DFT results

formula  space group  functional  result
Na6CoS4  P63mc, #186  r²SCAN  modulus of elasticity in shear 16.1 GPa; Young's modulus E 41.8 GPa; lateral contraction ratio ν 0.30; ρ 2.32 g/cm³; bulk modulus under hydrostatic loading 34.5 GPa; elastic anisotropy (universal index) 0.06
Ca3Si2As4  C2/c, #15  r²SCAN  ΔHf -0.98 eV/atom
FeTi5(PO4)6  P1, #1  HSE06  max. abs. magnetic moment per Fe atom (within atomic spheres) 3.45 μB; max. abs. magnetic moment per Ti atom (within atomic spheres) 1.25 μB
CaPbF6  Fm-3m  r²SCAN  average net Bader charge per Ca atom 1.73 e; average net Bader charge per Pb atom 2.57 e; average net Bader charge per F atom -0.72 e